{"formula": "Pt5AlSb (platinum aluminum antimonide)", "sg": "No. 123", "xc": "r2SCAN meta-GGA", "density [g/cm³]": 15.98, "energy above competing phases [meV/atom]": -5, "cohesive energy [eV/atom]": 5.49, "states at Fermi level [per eV per atom]": 0.16}